Computed values

PBE+U gives Li$_7$VO$_6$ in R3 a largest atomic spin magnetic moment of 0.000 μ_B.